DFT results

At the HISS level, Se on O's site in monoclinic HfO2 (space group P21/c) (on the O site with 3 Hf neighbours at a mean 2.08 Å, net spin 0 μB at charge +6 and 1 μB at charge +5, in a metastable form at charge +5) (remark: it has rearranged away from the named sites; one charge is never the lowest (negative U); an unsure charge correction; the host also self-traps holes; such barriers missed their lab check, and real ones can be far lower) shows a classical capture barrier from the configuration-coordinate curves (hole capture at charge +5) of 0.00 eV and a Marcus capture barrier (hole capture at charge +5) of 0.04 eV. At the DD-r2SCAN level, Zn on a lattice site adjacent to Ni in an interstitial position in diamond cubic Si (space group Fd-3m, #227) (net spin 2 μB at charge 0 and 1 μB at charge -1) (remark: the spin is unsure; from an extrapolated curve; such barriers missed their lab check, and real ones can be far lower) shows a classical capture barrier from the configuration-coordinate curves (electron capture at charge 0) of 0.53 eV and a classical capture barrier from the configuration-coordinate curves (hole capture at charge -1) of 1.79 eV. At the r²SCAN level, Rh substituting for Ga in wurtzite GaN (space group P6_3mc, #186) (net spin 2 μB at charge 0 and 3 μB at charge -1) (remark: from an extrapolated curve; such barriers missed their lab check, and real ones can be far lower) shows a classical capture barrier from the configuration-coordinate curves (hole capture at charge -1) of 0.56 eV. At the DD-r2SCAN level, P substituting for Si adjacent to a vacant O site in α-quartz O2Si (net spin 0 μB at charge +3 and 1 μB at charge +2, in a metastable form at charge +3) (remark: the pair isn't bound at some charges; an unsure charge correction; the carrier changes its orbital on the way; from an extrapolated curve; such barriers missed their lab check, and real ones can be far lower) shows a classical capture barrier from the configuration-coordinate curves (electron capture at charge +3) of 1.56 eV.